compound	space group	method	result
Ag5Bi2F12	C2/m	r2SCAN shifted to the HSE06 gap	refractive index at 589 nm (along b) 0.64; refractive index at 589 nm (at 31° from a) 1.16; refractive index at 589 nm (at 37° from c) 1.91
CrNi4Ru	C2/m	DFT (r2SCAN)	states at the Fermi level 1.11 per eV per atom
W2RuIr	Pmma	DFT (r2SCAN)	unscreened plasma energy of free electrons 7.39 eV; least unscreened plasma energy over polarisations 6.79 eV; lowest plasmon 10.05 eV; sunlight absorbed by an opaque piece 35 %; daylight through a 10 nm film 14 %; width of hyperbolic range 0.00 eV
KBaUBr6	#163	r2SCAN+U	energy of formation -2.1 eV per atom